- gas-phase Al(N(CH3)2)3 + CH3 -> Al(CH3NCH2)(N(CH3)2)2 + CH4: PBE0-D3(BJ)//ωB97X-D3(BJ) (remark: the same calculation in ωB97M-V missed its lab check on activation energies) Δ‡H at 298 K (doublet PES, referenced to separated reactants) 17.5 kJ/mol
- 4-atom palladium cluster supported on clean CoSi2(111) with Si-Co-Si trilayer termination, lowest-energy isomer identified, without surface reaction: RPBE (remark: the same calculation in r2SCAN+rVV10 missed its lab check; this method wrongly makes the bulk metal magnetic) E/atom above the bulk metal -0.68 eV
- Ga-terminated GaSb(001) capped with Al2O3, O atom (bonded to 3 Al at 1.71 to 1.89 Å; 1.8 Å into the amorphous Al2O3 from the interface) in a stack: HSE06 ΔSCF (remark: atoms' shifts narrowly missed their lab check; one small model of the interface) oxygen 1s binding energy minus its average over the interior of the amorphous Al2O3 layer -0.97 eV
- rutile SnO2 (space group P42/mnm), Mn on Sn's site, charge -1, spin 2, about C2h symmetry, nucleus: Sn with 6 O at 2.06 to 2.10 Å, 3.66 Å from the atom with the most spin, mean of 2 alike: r2SCAN on HSE06 geometries (remark: the isotropic part lacks core polarization) isotropic component of the tin-119 hyperfine tensor -26.1 MHz, ¹¹⁹Sn dipolar hyperfine coupling T (A∥ = a_iso + 2T) -0.80 MHz
- 3/4-ML F-covered GaN(0001) (ML = one F per top Ga) after uptake of 3.8 HF per nm², surface unit cell of 1.05 nm²: r2SCAN+rVV10 (remark: a rebuilt layer, which a real surface needn't reach; the polar slab has an unscreened field) shift of the vacuum level from the unmodified surface, relative to the potential deep in the slab -0.76 eV
- a-In-Zn-O (cation ratio In:Zn = 1:2), O atom (bonded to 1 In and 2 Zn; to 2 In and 2 Zn without the defect; 2.56 Å from the defect) at an O vacancy with two H 4.1 and 4.2 Å away (charge 0; as two H on metals; the missing O was bonded to 4 In; the metals nearest to the vacant site are In at 2.3 Å, In at 2.6 Å, In at 2.6 Å, In at 2.8 Å and Zn at 3.0 Å): LAK on r2SCAN geometries (remark: such values missed their lab check; a learned potential made the glass) oxygen-17 quadrupolar coupling C_Q 4.13 MHz
- 3C-SiC, defect pair of aluminum replacing silicon and aluminum replacing silicon, ground-state configuration in each charge state: HSEsol (remark: not checked against measurements) Ω_rel at q = 0 7.2 Å³, (dE_f/dε_∥)_min over orientations, (001) biaxial strain, tension positive, q = 0 -169 meV/%, (dE_f/dε_∥)_max over orientations, (001) biaxial strain, tension positive, q = 0 -79 meV/%, strain derivative of the defect formation energy for uniaxial stress along [110] (tensile strain positive), charge state 0, minimum over defect orientations -117 meV/%, strain derivative of the defect formation energy for uniaxial stress along [110] (tensile strain positive), charge state 0, maximum over defect orientations 33 meV/%
- ZrHfO4 (space group Pc, no. 7), defect pair of silicon replacing hafnium and tungsten replacing hafnium, polar orthorhombic phase, Hf and Zr in alternate (001) planes, charge +1, spin 1/2, about C1 symmetry, nucleus: Hf with 7 O at 2.02 to 2.29 Å, 3.75 Å from the atom with the most spin: PBEsol on HSE06 geometries (remark: hardly checked against measurements for such a metal; the isotropic part lacks core polarization) Hf-177 isotropic HFCC 4.89 MHz, ¹⁷⁷Hf dipolar HFC A_dip (A∥ = A_iso + 2A_dip) 0.51 MHz
- non-crystalline In–Ga–Zn oxide with [In]:[Ga]:[Zn] = 1:3:6, O atom (bonded to 1 Ga and 3 Zn; 3.63 Å from the defect) at an O vacancy (charge 0; the missing O was bonded to 4 Zn; nearest metals Zn at 1.6 Å, Zn at 1.8 Å, Zn at 1.9 Å, Zn at 2.6 Å and Ga at 3.5 Å): r2SCAN (remark: such values missed their lab check; a learned potential made the glass) oxygen-17 quadrupolar coupling C_Q 1.44 MHz, electric field gradient asymmetry parameter 0.34
- interfacial Au in the Ru(0001)/Ti-TiN(111) coincidence interface (Ti-terminated TiN), solute in place of Ru, 1.2 Å away from the interface plane, areal density one solute per 1.01 nm², 16:13 cell matching, rotation angle 13.9°, TiN in-plane strains of 0.3% and 0.3%: r2SCAN (remark: not checked against measurements; an idealized interface, with no sites tried inside the TiN) E_seg vs. substitutional solute in bulk Ru (E_seg < 0: segregation favored) -0.73 eV
- Ru(0001) with no preadsorbed species, band of the C-C stretch of CH2 bonded to C and two Ru (mixed with the scissor of CH2 bonded to C and two Ru; one mode per cell) at the reacting site after the step Et* → CH2=CH2* + H* (earlier: Et is adsorbed alone), 1.0 nm² supercell: r2SCAN+rVV10 (remark: such values missed their lab check in r2SCAN+rVV10; the product may have lower forms) harmonic vibrational frequency 1087 cm⁻¹
- Zn3MgSe4 (space group P-43m, no. 215), lithium replacing magnesium, chemically ordered alloy: r2SCAN shortest Li–Se bond length, q = 0 2.45 angstrom, lithium displacement from the lattice site in the 0 charge state 0.07 angstrom
- Bi–K co-substituted BaZrO3 perovskite, 1 Bi + 1 K on Ba sites in a 8-f.u. cell, most stable configuration found, stress-free, Pm symmetry, pseudocubic setting (a ≤ b ≤ c): PBEsol (remark: not checked against measurements; includes local shifts around the defects) mean polar displacement Δ_Zr along a 0.000 angstrom, avg. Zr polar shift ∥ b 0.044 angstrom, polar displacement parallel to c averaged over zirconium sites 0.066 angstrom
- zinc-blende CdTe (space group F-43m, no. 216), F_i migration, path: the lowest for long-range travel, charge -1: HSE06 (remark: not checked against measurements) diffusion energy barrier 0.89 eV, pressure derivative of the migration barrier, dE_m/dP -2.1 Å³, rate of change of the diffusion barrier with equibiaxial tensile strain in the (001) plane, lowest value over orientations -30 meV/%, maximum ∂E_m/∂ε_biax over orientations, (001) plane, tensile strain positive 20 meV/%, smallest signed change in migration barrier per unit tensile strain over all orientations, uniaxial stress along [110] -44 meV/%, (∂E_m/∂ε)_max over orientations, uniaxial stress along [110], tension positive 14 meV/%
- clean (100)-oriented TiN surface, C atom (in C3H8N; bonded to 3 H and C) of the adsorbed product of the step Zr(NEtMe)4 → Zr(NEtMe)3* + NEtMe*, surface concentration Γ = 0.86 nm⁻²: r2SCAN+rVV10 (remark: the product may have lower forms) C-H bond distance 1.09 angstrom, carbon–carbon bond length 1.53 angstrom, height above the topmost non-hydrogen atom of the adsorbate-free surface 3.5 angstrom
- Ge(100)-2×1 with the dangling bond of every dimer atom saturated by one H, etch step (*Ge)2(*GeH)GeH + NF2(g) → (*Ge)2(*GeH)Ge• + NHF2(g) (NF2• taking H), 1.28 nm² supercell: rev-vdW-DF2//r2SCAN+rVV10 (remark: not checked against measurements) ΔE_ads prior to reaction (< 0 when bound) -0.13 eV, E_rxn (non-interacting products minus non-interacting reactants) -0.26 eV, reaction energy before product desorption (relative to isolated reactants) -0.50 eV, E_des of the gaseous product 0.24 eV
- the reaction Si(CH3)2* → SiCH3* + CH3* on Al/Cu-terminated θ-CuAl2(101): harmonic transition-state theory on RPBE//rev-vdW-DF2 log10(k_f/s⁻¹) at 200 °C 1.2, log10(k_f/s⁻¹) at 300 °C 3.0, log10(k_f/s⁻¹) at 400 °C 4.4, lg(k_rev/s⁻¹) at 300 °C, site-normalised, unit coverages 3.1
- amorphous In-Ga-Zn oxide (In:Ga:Zn = 1:2:1), In atom (bonded to 6 O; to 5 O without the defect; 3.92 Å from the defect) at an O vacancy with one H 2.3 Å away (charge -1; as H on metal; the missing O was bonded to 1 In, 2 Ga and 1 Zn; the metals nearest to the vacant site are Ga at 1.6 Å, In at 1.7 Å, Ga at 2.5 Å, Zn at 2.6 Å and In at 3.7 Å): LAK on r2SCAN geometries (remark: such values missed their lab check, which had only other elements; a learned potential made the glass; metals trap two of the electrons, and in HSE06 such forms are almost never as stable as charge +1) indium-115 quadrupolar coupling C_Q 297 MHz
- rhombohedral perovskite AlLaO3, iron replacing aluminum, spin magnetic moments of 4 and 5 μB in charge states +1 and 0, respectively: DD-r2SCAN E(+/0) - E_VBM 1.16 eV, E_CBM - E(+/0) 5.08 eV
- low-density amorphous InGaZnO4 (5.24 g/cm³), O atom (neighbours Zn at 1.92 Å (which has 4 O), In at 2.07 Å (4 O), In at 2.12 Å (4 O); 1.87 Å from the defect) at an O vacancy (charge +2; the missing O was bonded to 1 In, 1 Ga and 1 Zn; nearest metals Zn at 1.8 Å, In at 2.3 Å, Ga at 2.5 Å, Ga at 3.5 Å and In at 4.0 Å), broadened by 1 eV, energy scale aligned to the experimental peak of ZnO: r2SCAN with half a core hole (remark: not checked against measurements; a learned potential made the glass; includes a lasting rearrangement of the glass) peak absorption cross section at the oxygen K edge (1st peak out of 2) 1.06 Mb, O K-edge XANES peak height (absolute cross section, 2nd of 2 peaks) 0.52 Mb
- the gas-phase ligand exchange RuOF4 + SiCl4 → RuOClF3 + SiCl3F: ωB97M-V//ωB97X-D3(BJ) (remark: not checked against measurements) enthalpic barrier at 298 K from infinitely separated reactants along the singlet reaction path 55.9 kJ/mol
- NiSi2 (space group Fm-3m, no. 225), iron diffusion via vacancies, at a Ni lattice site with a paired Ni vacancy, rich limits bounded by the pure elements or by spontaneously forming vacancies, no competing compounds included: PBEsol on r2SCAN geometries (remark: the same calculation in r2SCAN missed its lab check; diffusion in real samples may be far faster) diffusion activation energy at the equilibrium vacancy concentration under Ni-rich conditions 6.90 eV, diffusion activation energy at the equilibrium vacancy concentration under Si-rich conditions 5.55 eV
- (001) face of bare monoclinic HfO2, ordered monolayer of the carboxylic acid C12H22O2 (R-COOH → RCOO* + H*, R = undec-10-enyl, H* on a surface anion), 2.53 molecules per square nanometre, with 2 in the computational cell: rev-vdW-DF2 (remark: includes a rearrangement of the surface) gauche defect count of the molecular tails 0 per cell, average number of bonds anchoring the adsorbate to the surface 2 per molecule, average O–Hf bond length (molecule–surface) 2.19 angstrom
- AlN(10-10), with one NH2 on each top Al and one H on each top N, band of the N-C stretch of CH3 bonded to N (mixed with the C-C stretch of CH3 bonded to C; the 3rd highest in wavenumber of 3 such; 2 modes per cell) at the reacting site after the step N-H* + Hf(NEtMe)4 → N-Hf(NEtMe)3* + HNEtMe, 0.9 nm² cell: PBEsol (remark: not checked against measurements; the product may have lower forms) infrared intensity per cell for polarization perpendicular to the surface 6.1 km/mol